Computed values

Q: What does r2SCAN meta-GGA give for the Sc-Ni compound ScNi (space group Pm-3m) (remark: not checked against measurements)?
A: The G/A (ballistic) across (001) is 0.925 ×10¹⁵ S/m², the G/A (ballistic) across (110) is 1.05 ×10¹⁵ S/m², the G/A (ballistic) across (111) is 1.11 ×10¹⁵ S/m² and the ⟨G/A⟩ in the ballistic limit, averaged over all plane normals is 1.04 ×10¹⁵ S/m².

Task: estimate the r2SCAN+SOC result for Pd3Tl2S2 (palladium thallium sulfide) (space group R-3m) (geometry optimized at the r²SCAN level).
Answer: G/A (ballistic) across (0001) 0.285 ×10¹⁵ S/m², G/A (ballistic) across (10-10) 0.269 ×10¹⁵ S/m², G/A (ballistic) across (11-20) 0.269 ×10¹⁵ S/m² and G/A (ballistic) across (10-11) 0.264 ×10¹⁵ S/m²

Task: estimate the r2SCAN+SOC result for the Ta-Be compound Ta2Be (space group I4/mcm) (remark: not checked against measurements).
Answer: G/A (ballistic) across (001) 0.693 ×10¹⁵ S/m², G/A (ballistic) across (100) 0.537 ×10¹⁵ S/m², G/A (ballistic) across (110) 0.554 ×10¹⁵ S/m², G/A (ballistic) across (101) 0.663 ×10¹⁵ S/m², G/A (ballistic) across (111) 0.643 ×10¹⁵ S/m² and ⟨G/A⟩ in the ballistic limit, averaged over all plane normals 0.614 ×10¹⁵ S/m²

Task: estimate the r2SCAN meta-GGA result for YIrSi3 (space group I4mm) (r2SCAN structure).
Answer: G/A (ballistic) across (001) 0.369 ×10¹⁵ S/m², G/A (ballistic) across (100) 0.355 ×10¹⁵ S/m², G/A (ballistic) across (110) 0.359 ×10¹⁵ S/m², G/A (ballistic) across (101) 0.374 ×10¹⁵ S/m² and G/A (ballistic) across (111) 0.362 ×10¹⁵ S/m²

Task: estimate the r2SCAN meta-GGA result for Pd3Bi2S2 (space group I213) (r2SCAN structure).
Answer: G/A (ballistic) across (001) 0.251 ×10¹⁵ S/m², G/A (ballistic) across (110) 0.253 ×10¹⁵ S/m² and G/A (ballistic) across (111) 0.259 ×10¹⁵ S/m²

Task: estimate the r2SCAN+SOC result for Pd15P2 (palladium phosphide) (space group R-3) (geometry optimized at the r²SCAN level).
Answer: G/A (ballistic) across (0001) 0.327 ×10¹⁵ S/m², G/A (ballistic) across (10-10) 0.336 ×10¹⁵ S/m², G/A (ballistic) across (11-20) 0.335 ×10¹⁵ S/m² and G/A (ballistic) across (10-11) 0.333 ×10¹⁵ S/m²

Q: What does HSE06 hybrid DFT give for oP10-chromium tetraboride (r2SCAN cell and atomic positions, with b > a > c)?
A: The G/A (ballistic) across (001) is 0.0493 ×10¹⁵ S/m², the G/A (ballistic) across (100) is 0.126 ×10¹⁵ S/m², the G/A (ballistic) across (010) is 0.110 ×10¹⁵ S/m², the G/A (ballistic) across (110) is 0.127 ×10¹⁵ S/m², the G/A (ballistic) across (101) is 0.0776 ×10¹⁵ S/m² and the G/A (ballistic) across (011) is 0.0735 ×10¹⁵ S/m².

Q: What does r2SCAN+SOC give for the Y-Au-Sn compound Y2Au2Sn (space group P42/mnm) (geometry optimized at the r²SCAN level)?
A: The G/A (ballistic) across (001) is 0.322 ×10¹⁵ S/m², the G/A (ballistic) across (100) is 0.181 ×10¹⁵ S/m², the G/A (ballistic) across (110) is 0.183 ×10¹⁵ S/m², the G/A (ballistic) across (101) is 0.284 ×10¹⁵ S/m² and the G/A (ballistic) across (111) is 0.266 ×10¹⁵ S/m².

Q: What does LAK give for the La-Mg-Ni compound LaMg2Ni (space group Cmcm) (geometry optimized at the r²SCAN level, axis convention a < c < b)?
A: The G/A (ballistic) across (111) is 0.436 ×10¹⁵ S/m².

Task: estimate the HSE06 hybrid DFT result for the La-Os compound La3Os (space group Pnma) (r2SCAN cell and atomic positions, with b > a > c).
Answer: G/A (ballistic) across (111) 0.218 ×10¹⁵ S/m²

Task: estimate the LAK result for Ni2SnP (space group Pnma) (r2SCAN structure, axes b < c < a).
Answer: G/A (ballistic) across (001) 0.335 ×10¹⁵ S/m², G/A (ballistic) across (100) 0.388 ×10¹⁵ S/m², G/A (ballistic) across (010) 0.607 ×10¹⁵ S/m², G/A (ballistic) across (110) 0.616 ×10¹⁵ S/m², G/A (ballistic) across (101) 0.347 ×10¹⁵ S/m² and G/A (ballistic) across (011) 0.565 ×10¹⁵ S/m²

Q: What does RPBE give for γ-titanium aluminide (remark: not checked against measurements)?
A: The G/A (ballistic) across (001) is 0.711 ×10¹⁵ S/m², the G/A (ballistic) across (100) is 0.837 ×10¹⁵ S/m², the G/A (ballistic) across (110) is 0.845 ×10¹⁵ S/m², the G/A (ballistic) across (101) is 0.837 ×10¹⁵ S/m², the G/A (ballistic) across (111) is 0.845 ×10¹⁵ S/m² and the ⟨G/A⟩ in the ballistic limit, averaged over all plane normals is 0.825 ×10¹⁵ S/m².

Task: estimate the HSE06 hybrid DFT result for Pd13Tl9 (space group P-3m1) (r2SCAN structure).
Answer: G/A (ballistic) across (0001) 0.290 ×10¹⁵ S/m², G/A (ballistic) across (10-10) 0.274 ×10¹⁵ S/m², G/A (ballistic) across (11-20) 0.271 ×10¹⁵ S/m² and G/A (ballistic) across (10-11) 0.288 ×10¹⁵ S/m²

Task: estimate the HSE06 hybrid DFT result for Zr2NiAs2 (zirconium nickel arsenide) (space group P63/mmc) (geometry optimized at the r²SCAN level).
Answer: G/A (ballistic) across (0001) 0.165 ×10¹⁵ S/m², G/A (ballistic) across (10-10) 0.166 ×10¹⁵ S/m², G/A (ballistic) across (11-20) 0.165 ×10¹⁵ S/m² and G/A (ballistic) across (10-11) 0.168 ×10¹⁵ S/m²

Q: What does HSE06 hybrid DFT give for Nb2CP (space group P63/mmc) (geometry optimized at the r²SCAN level)?
A: The G/A (ballistic) across (0001) is 0.626 ×10¹⁵ S/m², the G/A (ballistic) across (10-10) is 0.577 ×10¹⁵ S/m², the G/A (ballistic) across (11-20) is 0.571 ×10¹⁵ S/m² and the G/A (ballistic) across (10-11) is 0.583 ×10¹⁵ S/m².

Task: estimate the r2SCAN meta-GGA result for LaPdO3 (lanthanum palladium oxide) (space group Pnma) (r2SCAN cell and atomic positions, with b > a > c).
Answer: G/A (ballistic) across (111) 0.413 ×10¹⁵ S/m²

Q: What does LAK give for the Mg-In compound MgIn (space group P4/mmm) (geometry optimized at the r²SCAN level)?
A: The G/A (ballistic) across (001) is 0.865 ×10¹⁵ S/m², the G/A (ballistic) across (100) is 0.897 ×10¹⁵ S/m², the G/A (ballistic) across (110) is 0.986 ×10¹⁵ S/m², the G/A (ballistic) across (101) is 0.889 ×10¹⁵ S/m² and the G/A (ballistic) across (111) is 0.974 ×10¹⁵ S/m².

Q: What does GGA-PBEsol give for HfCo6Ge6 (hafnium cobalt germanide) (space group P6/mmm) (geometry optimized at the r²SCAN level)?
A: The G/A (ballistic) across (0001) is 0.722 ×10¹⁵ S/m², the G/A (ballistic) across (10-10) is 0.288 ×10¹⁵ S/m², the G/A (ballistic) across (11-20) is 0.293 ×10¹⁵ S/m² and the G/A (ballistic) across (10-11) is 0.434 ×10¹⁵ S/m².

Task: estimate the LAK result for B11 TiAu (space group P4/nmm) (r2SCAN structure).
Answer: G/A (ballistic) across (001) 0.339 ×10¹⁵ S/m², G/A (ballistic) across (100) 0.635 ×10¹⁵ S/m², G/A (ballistic) across (110) 0.591 ×10¹⁵ S/m², G/A (ballistic) across (101) 0.580 ×10¹⁵ S/m² and G/A (ballistic) across (111) 0.565 ×10¹⁵ S/m²

Q: What does HSE06 hybrid DFT give for LaNiSi2 (lanthanum nickel silicide) (space group Cmcm) (r2SCAN cell and atomic positions, with b > a > c)?
A: The G/A (ballistic) across (111) is 0.521 ×10¹⁵ S/m².

Task: estimate the r2SCAN+SOC result for Ta3B2 (tantalum boride) (space group P4/mbm) (remark: not checked against measurements).
Answer: G/A (ballistic) across (001) 0.609 ×10¹⁵ S/m², G/A (ballistic) across (100) 0.438 ×10¹⁵ S/m², G/A (ballistic) across (110) 0.429 ×10¹⁵ S/m², G/A (ballistic) across (101) 0.558 ×10¹⁵ S/m², G/A (ballistic) across (111) 0.528 ×10¹⁵ S/m² and ⟨G/A⟩ in the ballistic limit, averaged over all plane normals 0.484 ×10¹⁵ S/m²

Q: What does GGA-PBEsol give for barium monogermanide (space group Cmcm) (r2SCAN cell and atomic positions, with b > a > c)?
A: The G/A (ballistic) across (111) is 0.167 ×10¹⁵ S/m².

Task: estimate the GGA-PBEsol result for PbTaSe2 (lead tantalum selenide) (space group P-6m2) (geometry optimized at the r²SCAN level) (remark: the lattice has imaginary phonons at 295 K in one or more functionals).
Answer: G/A (ballistic) across (0001) 0.160 ×10¹⁵ S/m², G/A (ballistic) across (10-10) 0.448 ×10¹⁵ S/m², G/A (ballistic) across (11-20) 0.431 ×10¹⁵ S/m² and G/A (ballistic) across (10-11) 0.444 ×10¹⁵ S/m²

Q: What does GGA-PBEsol give for LaNiC2 (space group Amm2) (r2SCAN structure, axes a < b < c)?
A: The G/A (ballistic) across (001) is 0.410 ×10¹⁵ S/m², the G/A (ballistic) across (100) is 0.530 ×10¹⁵ S/m², the G/A (ballistic) across (010) is 0.441 ×10¹⁵ S/m², the G/A (ballistic) across (110) is 0.514 ×10¹⁵ S/m², the G/A (ballistic) across (101) is 0.509 ×10¹⁵ S/m² and the G/A (ballistic) across (011) is 0.419 ×10¹⁵ S/m².